Simulation summary

an isolated pair of neutral F and Fe atoms, lowest electronic state found, spin-unrestricted
functional: scalar-relativistic r²SCAN
excess of α over β electrons at an interatomic distance of 0.9 Å: 3
excess of α over β electrons at an interatomic distance of 1 Å: 3
excess of α over β electrons at an interatomic distance of 1.1 Å: 3
excess of α over β electrons at an interatomic distance of 1.2 Å: 3
excess of α over β electrons at an interatomic distance of 1.3 Å: 3
excess of α over β electrons at an interatomic distance of 1.4 Å: 3

an isolated pair of neutral As and Ba atoms, lowest electronic state found, spin-unrestricted
functional: scalar-relativistic r²SCAN
excess of α over β electrons at an interatomic distance of 0.3 Å: 1
excess of α over β electrons at an interatomic distance of 0.35 Å: 1
excess of α over β electrons at an interatomic distance of 0.4 Å: 1
excess of α over β electrons at an interatomic distance of 0.45 Å: 1
excess of α over β electrons at an interatomic distance of 0.5 Å: 3
excess of α over β electrons at an interatomic distance of 0.6 Å: 5

isolated neutral Sc–Nb diatomic system, lowest-energy spin-unrestricted solution found
functional: scalar-relativistic Hartree-Fock
remark: unlike r2SCAN's
excess of α over β electrons at an interatomic distance of 1.2 Å: 2
excess of α over β electrons at an interatomic distance of 1.3 Å: 2
excess of α over β electrons at an interatomic distance of 1.4 Å: 2
excess of α over β electrons at an interatomic distance of 1.5 Å: 2
excess of α over β electrons at an interatomic distance of 1.6 Å: 2
excess of α over β electrons at an interatomic distance of 1.8 Å: 2

isolated neutral Ge–Rh diatomic system, lowest-energy spin-unrestricted solution found
functional: scalar-relativistic MP2
remark: unlike r2SCAN's
excess of α over β electrons at an interatomic distance of 1 Å: 1

isolated neutral Ar–Mo diatomic system, lowest-energy spin-unrestricted solution found
functional: scalar-relativistic r²SCAN
excess of α over β electrons at an interatomic distance of 2 Å: 6
excess of α over β electrons at an interatomic distance of 2.2 Å: 6
excess of α over β electrons at an interatomic distance of 2.4 Å: 6
excess of α over β electrons at an interatomic distance of 2.6 Å: 6
excess of α over β electrons at an interatomic distance of 2.8 Å: 6
excess of α over β electrons at an interatomic distance of 3 Å: 6

isolated neutral Li–Mo diatomic system, lowest-energy spin-unrestricted solution found
functional: scalar-relativistic Hartree-Fock
remark: unlike r2SCAN's
excess of α over β electrons at an interatomic distance of 1.1 Å: 1
excess of α over β electrons at an interatomic distance of 1.4 Å: 5

isolated neutral Sc–Y diatomic system, lowest-energy spin-unrestricted solution found
functional: scalar-relativistic r²SCAN
excess of α over β electrons at an interatomic distance of 2 Å: 0.00
excess of α over β electrons at an interatomic distance of 2.2 Å: 4
excess of α over β electrons at an interatomic distance of 2.4 Å: 4

isolated neutral Zr–Mo diatomic system, lowest-energy spin-unrestricted solution found
functional: scalar-relativistic r²SCAN
excess of α over β electrons at an interatomic distance of 1.6 Å: 0.00
excess of α over β electrons at an interatomic distance of 1.8 Å: 2

isolated neutral Li–Ar diatomic system, lowest-energy spin-unrestricted solution found
functional: scalar-relativistic r²SCAN
excess of α over β electrons at an interatomic distance of 0.05 Å: 3
excess of α over β electrons at an interatomic distance of 0.07 Å: 3
excess of α over β electrons at an interatomic distance of 0.1 Å: 3
excess of α over β electrons at an interatomic distance of 0.125 Å: 3
excess of α over β electrons at an interatomic distance of 0.15 Å: 1
excess of α over β electrons at an interatomic distance of 0.2 Å: 1

isolated neutral Tc–W diatomic system, lowest-energy spin-unrestricted solution found
functional: scalar-relativistic LDA
remark: unlike r2SCAN's
excess of α over β electrons at an interatomic distance of 0.8 Å: 1

an isolated pair of neutral Ag and I atoms, lowest electronic state found, spin-unrestricted
functional: scalar-relativistic MP2
remark: less sure, as one determinant describes the pair poorly; unlike r2SCAN's
excess of α over β electrons at an interatomic distance of 0.9 Å: 2

isolated neutral Nb–Mo diatomic system, lowest-energy spin-unrestricted solution found
functional: scalar-relativistic r²SCAN
excess of α over β electrons at an interatomic distance of 0.3 Å: 1
excess of α over β electrons at an interatomic distance of 0.35 Å: 1
excess of α over β electrons at an interatomic distance of 0.5 Å: 1
excess of α over β electrons at an interatomic distance of 0.6 Å: 1
excess of α over β electrons at an interatomic distance of 0.7 Å: 1
excess of α over β electrons at an interatomic distance of 0.8 Å: 1

isolated neutral C–Fe diatomic system, lowest-energy spin-unrestricted solution found
functional: scalar-relativistic r²SCAN
remark: spin-contaminated, so the true ground state's may differ
excess of α over β electrons at an interatomic distance of 0.6 Å: 0.00

isolated neutral Fe–Ru diatomic system, lowest-energy spin-unrestricted solution found
functional: scalar-relativistic Hartree-Fock
remark: unlike r2SCAN's
excess of α over β electrons at an interatomic distance of 2 Å: 8

an isolated pair of neutral Be and Pb atoms, lowest electronic state found, spin-unrestricted
functional: scalar-relativistic r²SCAN
excess of α over β electrons at an interatomic distance of 1 Å: 2
excess of α over β electrons at an interatomic distance of 1.1 Å: 2
excess of α over β electrons at an interatomic distance of 1.2 Å: 2
excess of α over β electrons at an interatomic distance of 1.3 Å: 2
excess of α over β electrons at an interatomic distance of 1.4 Å: 2
excess of α over β electrons at an interatomic distance of 1.5 Å: 2

isolated neutral Sn–Os diatomic system, lowest-energy spin-unrestricted solution found
functional: scalar-relativistic r²SCAN
excess of α over β electrons at an interatomic distance of 1.8 Å: 2
excess of α over β electrons at an interatomic distance of 2 Å: 2
excess of α over β electrons at an interatomic distance of 2.2 Å: 2

isolated neutral As–W diatomic system, lowest-energy spin-unrestricted solution found
functional: scalar-relativistic r²SCAN
excess of α over β electrons at an interatomic distance of 0.8 Å: 1
excess of α over β electrons at an interatomic distance of 0.9 Å: 1
excess of α over β electrons at an interatomic distance of 1 Å: 1
excess of α over β electrons at an interatomic distance of 1.1 Å: 1
excess of α over β electrons at an interatomic distance of 1.3 Å: 3
excess of α over β electrons at an interatomic distance of 1.4 Å: 3

isolated neutral Rb–Pd diatomic system, lowest-energy spin-unrestricted solution found
functional: scalar-relativistic r²SCAN
excess of α over β electrons at an interatomic distance of 0.8 Å: 1
excess of α over β electrons at an interatomic distance of 0.9 Å: 1
excess of α over β electrons at an interatomic distance of 1 Å: 1
excess of α over β electrons at an interatomic distance of 1.1 Å: 1
excess of α over β electrons at an interatomic distance of 1.2 Å: 1
excess of α over β electrons at an interatomic distance of 1.3 Å: 1

isolated neutral Be–N diatomic system, lowest-energy spin-unrestricted solution found
functional: scalar-relativistic Hartree-Fock
remark: unlike r2SCAN's
excess of α over β electrons at an interatomic distance of 1.2 Å: 3
excess of α over β electrons at an interatomic distance of 1.3 Å: 3

an isolated pair of neutral Sr and Tc atoms, lowest electronic state found, spin-unrestricted
functional: scalar-relativistic ωB97M-V
remark: unlike r2SCAN's
excess of α over β electrons at an interatomic distance of 0.35 Å: 3

an isolated pair of neutral Ag and Ir atoms, lowest electronic state found, spin-unrestricted
functional: scalar-relativistic r²SCAN
excess of α over β electrons at an interatomic distance of 0.4 Å: 4
excess of α over β electrons at an interatomic distance of 0.8 Å: 2
excess of α over β electrons at an interatomic distance of 0.9 Å: 2
excess of α over β electrons at an interatomic distance of 1 Å: 2
excess of α over β electrons at an interatomic distance of 1.1 Å: 2
excess of α over β electrons at an interatomic distance of 1.2 Å: 2

isolated neutral N–Ar diatomic system, lowest-energy spin-unrestricted solution found
functional: scalar-relativistic r²SCAN
excess of α over β electrons at an interatomic distance of 1.4 Å: 1
excess of α over β electrons at an interatomic distance of 1.5 Å: 1
excess of α over β electrons at an interatomic distance of 1.6 Å: 1
excess of α over β electrons at an interatomic distance of 1.8 Å: 1
excess of α over β electrons at an interatomic distance of 2 Å: 3
excess of α over β electrons at an interatomic distance of 2.2 Å: 3

an isolated pair of neutral Li and O atoms, lowest electronic state found, spin-unrestricted
functional: scalar-relativistic r²SCAN
excess of α over β electrons at an interatomic distance of 0.05 Å: 1
excess of α over β electrons at an interatomic distance of 0.07 Å: 1
excess of α over β electrons at an interatomic distance of 0.1 Å: 1
excess of α over β electrons at an interatomic distance of 0.125 Å: 1
excess of α over β electrons at an interatomic distance of 0.15 Å: 1
excess of α over β electrons at an interatomic distance of 0.2 Å: 1

isolated neutral F–Sb diatomic system, lowest-energy spin-unrestricted solution found
functional: scalar-relativistic r²SCAN
excess of α over β electrons at an interatomic distance of 0.5 Å: 0.00
excess of α over β electrons at an interatomic distance of 0.6 Å: 0.00
excess of α over β electrons at an interatomic distance of 0.7 Å: 0.00
excess of α over β electrons at an interatomic distance of 0.8 Å: 0.00
excess of α over β electrons at an interatomic distance of 0.9 Å: 2
excess of α over β electrons at an interatomic distance of 1 Å: 2

isolated neutral F–Br diatomic system, lowest-energy spin-unrestricted solution found
functional: scalar-relativistic r²SCAN
excess of α over β electrons at an interatomic distance of 0.15 Å: 2
excess of α over β electrons at an interatomic distance of 0.2 Å: 2
excess of α over β electrons at an interatomic distance of 0.25 Å: 0.00
excess of α over β electrons at an interatomic distance of 0.3 Å: 0.00
excess of α over β electrons at an interatomic distance of 0.35 Å: 0.00
excess of α over β electrons at an interatomic distance of 0.4 Å: 0.00

isolated neutral Be–Xe diatomic system, lowest-energy spin-unrestricted solution found
functional: scalar-relativistic PBE0
remark: unlike r2SCAN's
excess of α over β electrons at an interatomic distance of 0.45 Å: 0.00
excess of α over β electrons at an interatomic distance of 1.1 Å: 0.00
excess of α over β electrons at an interatomic distance of 1.6 Å: 0.00

an isolated pair of neutral Li and Re atoms, lowest electronic state found, spin-unrestricted
functional: scalar-relativistic Hartree-Fock
remark: unlike r2SCAN's
excess of α over β electrons at an interatomic distance of 0.3 Å: 2
excess of α over β electrons at an interatomic distance of 0.35 Å: 2
excess of α over β electrons at an interatomic distance of 0.4 Å: 2
excess of α over β electrons at an interatomic distance of 0.45 Å: 2
excess of α over β electrons at an interatomic distance of 0.7 Å: 2
excess of α over β electrons at an interatomic distance of 0.8 Å: 2

isolated neutral Rb–Sb diatomic system, lowest-energy spin-unrestricted solution found
functional: scalar-relativistic ωB97M-V
remark: unlike r2SCAN's
excess of α over β electrons at an interatomic distance of 2.4 Å: 0.00

isolated neutral Co–Re diatomic system, lowest-energy spin-unrestricted solution found
functional: scalar-relativistic PBE0
remark: unlike r2SCAN's
excess of α over β electrons at an interatomic distance of 1.5 Å: 2
excess of α over β electrons at an interatomic distance of 1.8 Å: 6

an isolated pair of neutral Lu and Ir atoms, lowest electronic state found, spin-unrestricted
functional: scalar-relativistic r²SCAN
excess of α over β electrons at an interatomic distance of 2 Å: 0.00

an isolated pair of neutral C and Na atoms, lowest electronic state found, spin-unrestricted
functional: scalar-relativistic r²SCAN
excess of α over β electrons at an interatomic distance of 0.3 Å: 3
excess of α over β electrons at an interatomic distance of 0.35 Å: 3
excess of α over β electrons at an interatomic distance of 0.4 Å: 3
excess of α over β electrons at an interatomic distance of 0.45 Å: 3
excess of α over β electrons at an interatomic distance of 0.5 Å: 3
excess of α over β electrons at an interatomic distance of 0.6 Å: 3

isolated neutral He–Pt diatomic system, lowest-energy spin-unrestricted solution found
functional: scalar-relativistic ωB97M-V
remark: unlike r2SCAN's
excess of α over β electrons at an interatomic distance of 1.8 Å: 0.00